Computed values

rev-vdW-DF2//r2SCAN+rVV10 gives the reaction [C2H3O2]* + Hf(MeCp)2Me2 → Me* + [C2H3O2]Hf(MeCp)2Me* (Hf(MeCp)2Me2 = dimethylbis(methylcyclopentadienyl)hafnium) at a full inhibitor layer of acetic acid (bound by AcOH → C2H3O2* + ½ H2; 7.4 per nm²) on clean W(110) (1.48 nm² cell) (remark: not checked against measurements; from a constrained structure, not a true saddle; its electronic state is in doubt) an E$_{TS}$ − E$_{IS}$, with the adsorbed state as initial state (IS) of 7.25 eV.

transition-state theory on HSE06-D3(BJ)//r2SCAN+rVV10 gives the reaction Ru(tmm)(CO)3 → Ru(tmm)(CO)2* + CO (Ru(tmm)(CO)3 = tricarbonyl(trimethylenemethane)ruthenium) at a full inhibitor layer of bis(dimethylamino)dimethylsilane (bound by SiMe2(NMe2)2 + H* → SiC4H12N* + C2H7N; 2.0 per nm²) on native oxide of molybdenum, modeled as amorphous MoO$_{3}$ with 4.1 OH per nm² (1.46 nm² cell, gas at 10 Pa) (remark: not checked against measurements; a structure isn't fully relaxed; from a constrained structure, not a true saddle; one patch of a glass that a learned potential made; with estimated vibrations) a log10(net TOF / s⁻¹) at 150 °C, without competing reactions of -19.7, a log10(net TOF / s⁻¹) at 250 °C, without competing reactions of -15.9 and a log10(net TOF / s⁻¹) at 350 °C, without competing reactions of -13.3.

transition-state theory on optB88-vdW//r2SCAN+rVV10 gives the reaction Si-H* + Hf(NEtMe)4 → Si-Hf(NEtMe)3* + HNEtMe (Hf(NEtMe)4 = tetrakis(ethylmethylamido)hafnium) on Si(110), with one H on each top Si atom (1.25 nm² cell, gas at 10 Pa) (remark: r2SCAN+rVV10 missed its lab check on sticking probabilities; a higher saddle may lie on the way; crowded by its periodic images) a log10(net TOF / s⁻¹) at 150 °C, without competing reactions of -0.6, a log10(net TOF / s⁻¹) at 250 °C, without competing reactions of -1.0, a log10(net TOF / s⁻¹) at 350 °C, without competing reactions of -1.3 and a log10(net TOF / s⁻¹) at 450 °C, without competing reactions of -1.5.

rev-vdW-DF2//r2SCAN+rVV10 predicts that (cyclopentadienyl)tris(dimethylamido)hafnium adsorbed on β-Si3N4(0001) with 6.0 Cl and 6.0 NH per nm² (1.50 nm² cell) (remark: not checked against measurements) has a molecular E$_{ads}$, negative for exothermic adsorption of -0.54 eV.

transition-state theory on r2SCAN+rVV10 predicts that MoO2Cl2 adsorbed on a full inhibitor layer of (dimethylamino)dimethyl(3,3,3-trifluoropropyl)silane (bound by SiMe2(C2H4CF3)(NMe2) → SiC7H15NF3* + ½ H2; 2.0 per nm²), less one molecule per cell, on clean Mo(110) (1.54 nm² cell) (remark: not checked against measurements; with estimated vibrations) has a molecular desorption activation energy from the local Arrhenius slope at 400 °C of 5.46 eV, a log₁₀ of the Arrhenius prefactor for desorption of the intact molecule, in s⁻¹, at 400 °C of 18.2, a decadic logarithm of the molecular desorption rate constant in s⁻¹ at 250 °C of -34.5, a decadic logarithm of the molecular desorption rate constant in s⁻¹ at 400 °C of -22.7 and a decadic logarithm of the molecular desorption rate constant in s⁻¹ at 550 °C of -15.3.

optB88-vdW//r2SCAN+rVV10 predicts that H2 adsorbed on disordered RuO2 layer on Ru(0001), with 3.8 OH per nm² (a model of ruthenium's native oxide), carrying the product of MoCl5 → MoCl4* + Cl* (1.57 nm² cell) (remark: not checked against measurements; a structure isn't fully relaxed; its electronic state is in doubt; one patch of a glass that a learned potential made; the precursor's own reaction is doubtful) has a molecular E$_{ads}$, negative for exothermic adsorption of -0.07 eV.

transition-state theory on rev-vdW-DF2//r2SCAN+rVV10 predicts that the reaction [C5H7O2]* + RuCpEt(CO)2 → [C5H7O2]Ru(C5H5)Et(CO)* + CO (RuCpEt(CO)2 = dicarbonyl(cyclopentadienyl)(ethyl)ruthenium) at a full inhibitor layer of acetylacetone (enol) (bound by Hacac → C5H7O2* + ½ H2; 3.4 per nm²), less one molecule per cell, on clean TiN(100) (1.78 nm² cell, gas at 10 Pa) (remark: not checked against measurements; from a constrained structure, not a true saddle; its electronic state is in doubt; other bonds change too; with estimated vibrations) has a log10 of the rate constant from the adsorbed state in s⁻¹ at 250 °C of -19.0.

optB88-vdW//r2SCAN+rVV10 predicts that the reaction O-H* + HfCl4 → O-HfCl3* + HCl at a full inhibitor layer of 3-hexyne (bound by hexyne + H* → C6H11*; 2.7 per nm²) on a-WO$_{3}$ with 4.1 OH/nm² (W native oxide model) (1.46 nm² cell) (remark: not checked against measurements; from a constrained structure, not a true saddle; one patch of a glass that a learned potential made; the products lie above the transition state) has an energy of the transition state with respect to the separated reactants of 0.47 eV and a ΔE$_{TS}$, inhibited minus uninhibited surface, each at its best site of 1.26 eV.

transition-state theory on rev-vdW-DF2//r2SCAN+rVV10 gives the reaction O-H* + HfCl4 → O-HfCl3* + HCl at a full inhibitor layer of acetic acid (bound by AcOH + OH* → C2H3O2* + H2O; 4.5 per nm²), less one molecule per cell, on hydroxylated monoclinic ZrO2(-111), with 4.5 bridging OH per nm² (1.33 nm² cell, gas at 10 Pa) (remark: not checked against measurements; with estimated vibrations) an Arrhenius parameter E$_{a}$ for the rate constant from the adsorbed state at 250 °C of 0.67 eV, a log10 of the rate constant from the adsorbed state in s⁻¹ at 250 °C of 6.7, a lg(k$_{rev}$/s⁻¹), T = 250 °C of 10.3, a −k$_{B}$ d ln k$_{des}$/d(1/T) of the gaseous product at 250 °C of 0.51 eV, a log10 of the desorption rate constant of the gaseous product in s⁻¹ at 250 °C of 10.2 and a lg of the reactive collision probability at the surface at 250 °C of 0.0.

transition-state theory on r2SCAN+rVV10 predicts that the reaction HfCp2Me2 → HfC11H13* + CH3* (HfCp2Me2 = bis(cyclopentadienyl)dimethylhafnium) at a full inhibitor layer of butanethiol (bound by BuSH → C4H9S* + ½ H2; 6.1 per nm²), less one molecule per cell, on clean Cu(111) (1.48 nm² cell, gas at 10 Pa) (remark: not checked against measurements; a surface atom is drawn up, over an unknown barrier; from a constrained structure, not a true saddle; the inhibitors move aside, over an unknown barrier; with estimated vibrations) has a log10 of the prefactor of the reaction from the adsorbed state in s⁻¹ at 250 °C of 12.0 and a log10 of the rate constant from the adsorbed state in s⁻¹ at 250 °C of -40.7.

transition-state theory on rev-vdW-DF2//r2SCAN+rVV10 gives the reaction O-H* + HfCl4 → O-HfCl3* + HCl at a full inhibitor layer of butylphosphonic acid (bound by BuPO3H2 + OH* → PC4H10O3* + H2O; 5.4 per nm²), less one molecule per cell, on a-Al$_{2}$O$_{3}$ (7.2 OH/nm²) (1.11 nm² cell, gas at 10 Pa) (remark: not checked against measurements; from a constrained structure, not a true saddle; one patch of a glass that a learned potential made; the products lie above the transition state; the reference layer relaxed to a lower form; the slab has a lower form; the top may be a constrained point on the way into the layer; with estimated vibrations) a log10 of the rate constant from the adsorbed state in s⁻¹ at 250 °C of 5.3.

transition-state theory on rev-vdW-DF2//r2SCAN+rVV10 predicts that the reaction C4H7O* + H2O → butanal + OH* at a full inhibitor layer of butanal (bound by butanal → C4H7O* + H*; 3.8 per nm²) on bare C54-TiSi2(001) (1.57 nm² cell, gas at 10 Pa) (remark: r2SCAN+rVV10 missed its lab check on layers' densities and losses; the saddle covers only part of the step; the slab has a lower form) has an Arrhenius parameter E$_{a}$ for the rate constant from the adsorbed state at 250 °C of 0.04 eV, a log10 of the rate constant from the adsorbed state in s⁻¹ at 250 °C of 10.6, a lg(k$_{rev}$/s⁻¹), T = 250 °C of 6.3 and a lg of the reactive collision probability at the surface at 250 °C of -0.7.

transition-state theory on HSE06-D3(BJ)//r2SCAN+rVV10 predicts that the reaction O-H* + GaMe3 → O-GaMe2* + CH4 (GaMe3 = trimethylgallium) at a full inhibitor layer of aniline (bound by aniline + OH* → C6H6N* + H2O; 4.2 per nm²) on a-HfO$_{2}$ (6.7 OH/nm²) (1.19 nm² cell, gas at 10 Pa) (remark: not checked against measurements; one patch of a glass that a learned potential made; with estimated vibrations) has a log10(net TOF / s⁻¹) at 150 °C, without competing reactions of -14.0, a log10(net TOF / s⁻¹) at 250 °C, without competing reactions of -12.1 and a log10(net TOF / s⁻¹) at 350 °C, without competing reactions of -10.8.

r2SCAN+rVV10 predicts that the reaction CCTBA → C12H9Co2O6* + H* (by C-H scission; CCTBA = dicobalt hexacarbonyl tert-butylacetylene) on clean Co(0001) (1.47 nm² cell) (remark: not checked against measurements) has a reaction energy to the adsorbed products, relative to the separated reactants of -5.08 eV.

RPBE//r2SCAN+rVV10 predicts that an inhibitor layer of bis(dimethylamino)dimethylsilane (bound by SiMe2(NMe2)2 → SiC4H12N* + C2H6N*) on bare cubic TaN(100), distorted (1.54 nm² cell) (remark: r2SCAN+rVV10 missed its lab check on layers' densities and losses; its electronic state is in doubt) has a reaction energy per added molecule from 0 to 0.6 per nm² of -0.14 eV.

transition-state theory on rev-vdW-DF2//r2SCAN+rVV10 gives the reaction Mn(EtCp)2 → C14H17Mn* + H* (by C-H scission; Mn(EtCp)2 = bis(ethylcyclopentadienyl)manganese) on clean Ru(0001) (1.01 nm² cell, gas at 10 Pa) (remark: this method missed its lab check on sticking probabilities; crowded by its periodic images; other bonds change too; the adsorbed molecule has a nearly broken bond; the gas's spin state is unsure) a log10(net TOF / s⁻¹) at 150 °C, without competing reactions of 4.2, a log10(net TOF / s⁻¹) at 250 °C, without competing reactions of 4.2, a log10(net TOF / s⁻¹) at 350 °C, without competing reactions of 4.1 and a log10(net TOF / s⁻¹) at 450 °C, without competing reactions of 4.1.